Calculated properties

| Crystal | System | Method | Remark | Result |
|---|---|---|---|---|
| amorphous 4:2:3 indium-gallium-zinc oxide | O atom (neighbours Ga at 1.82 Å (which has 4 O), Zn at 2.01 Å (5 O), In at 2.03 Å (5 O)), defect-free quenched configuration #4 | r2SCAN ΔSCF | not checked against measurements; a learned potential made the glass | core-level O 1s binding-energy shift (relative to its element's mean in the defect-free film) 0.04 eV |
| clean Si(100) surface with the p(2×2) buckled-dimer reconstruction | one impact of a neutral 15 eV Ar atom, incident along the normal, aimed at a point 0.1 Å from the middle of the widest gap between the top atoms, on a line that passes 2.00 Å from Si 1.4 Å below the top and 0.10 Å from Si 2.7 Å below the top, slab at 0 K, at the moment of the greatest force on the projectile | r2SCAN | not checked against measurements; one trajectory, not a mean | potential energy (relative to the slab at rest and the projectile far away) 9.28 eV |
| amorphous 5:1:3 indium-gallium-zinc oxide | O atom (bonded to 2 In and 2 Zn at 1.89 to 2.32 Å), defect-free quenched configuration #3 | r2SCAN with semicore states | such values missed their lab check; a learned potential made the glass | quadrupole coupling C_Q of ¹⁷O 0.64 MHz |
| the gas-phase reaction HfCl(OiPr)3 → HfCl(OiPr)2 + OiPr | - | a collision-limit estimate on ωB97M-V//PBE0-D3(BJ) | not checked against measurements | log10 of an upper bound on the high-pressure rate constant in s⁻¹ (200 °C) -35.8; log10 of an upper bound on the high-pressure rate constant in s⁻¹ (300 °C) -26.1; log10 of an upper bound on the high-pressure rate constant in s⁻¹ (400 °C) -19.2 |
| Al2MgO4 spinel | H at an interstitial site | DD-RSH-CAM | a lower state may be missing; this method missed its lab check | highest stable charge 1 e; lowest stable charge -1 e |
| L12 AlZr3 | - | RPBE | not checked against measurements | ballistic conductance per area (across the (001) plane) 0.504 ×10¹⁵ S/m²; ballistic conductance per area (across the (110) plane) 0.504 ×10¹⁵ S/m²; ballistic conductance per area (across the (111) plane) 0.485 ×10¹⁵ S/m²; ballistic conductance per area (mean over all planes) 0.502 ×10¹⁵ S/m² |
| Te-doped 3C-SiC (F-43m, 7.6×10²⁰ cm⁻³, 1.56% of Si sites substituted) | neutral dopants in a periodic supercell, undoped r2SCAN lattice parameters, without SOC | r2SCAN | the same calculation in HSE06 missed its lab check | Fermi level above the valence band edge 2.244 eV; optical effective mass of the electrons 0.380 m_e; unscreened plasma energy 2.34 eV |
| CCHNC adsorbed on Co/Si-terminated CoSi(100) | - | optB88-vdW//rev-vdW-DF2 | the same calculation in rev-vdW-DF2 missed its lab check | formation energy (against CH4(g), NH3(g) and H2(g)) 5.12 eV |
| Pb_Sn point defect in suspended monolayer 1T-SnS2 | - | HSE06 | the defect holds the carrier little better than the perfect sheet does; a charge is only barely stable; such values missed their lab check | transition level above valence band (+2/0) 0.13 eV; transition level below conduction band (+2/0) 2.39 eV; transition level relative to the vacuum level (+2/0) -7.31 eV |
| gaseous HfCl2(OEt)⁺ | singlet, cation of: dichloro(ethoxo)hafnium | ωB97X-D3(BJ) | - | Hirshfeld charge on the Hf atom 1.13 e; Hirshfeld charge on each Cl atom -0.08 e; Hirshfeld charge on the ethoxo ligand 0.03 e |
| *C2H2 + *O → *CHC + *OH on Ru(0001) | - | harmonic transition-state theory on rev-vdW-DF2 | this method missed its lab check on barriers | log10 of the forward rate constant in s⁻¹ (200 °C, per site at unit coverages) -4.7; log10 of the forward rate constant in s⁻¹ (300 °C, per site at unit coverages) -1.5; log10 of the forward rate constant in s⁻¹ (400 °C, per site at unit coverages) 0.8; log10 of the backward rate constant in s⁻¹ (300 °C, per site at unit coverages) 3.7 |
| amorphous Si3N4 with 4.3 NH2 and 4.3 NH per nm² | tetrakis(dimethylamido)hafnium adsorbed on a full inhibitor layer of acetic acid (bound by AcOH + NH2* → C2H3O2* + NH3; 4.3 per nm²), less one molecule per cell,, 1.16 nm² cell | ωB97M-V//r2SCAN+rVV10 | not checked against measurements; one patch of a glass that a learned potential made; the slab has a lower form | molecular adsorption energy (negative if bound) -1.25 eV |